Simulation summary

Compound  System  Method  Remark  Most stable charge state over the full EF range of the a-InGaZnO₄ bandgap [e]
Si on Ga's site near the interface of amorphous SiO2 on amorphous InGaZnO4  6.2 Å into the amorphous InGaZnO4 from interface 2, at a site bonded to 5 O  HISS  one site in one model; shallow levels aren't counted  1
W_Ga point defect close to the interface of amorphous Al₂O₃ on amorphous InGaZnO₄  2.6 Å from interface 2 on the amorphous InGaZnO₄ side  HISS  one site in one model; shallow levels aren't counted; includes a wider rearrangement of the stack  3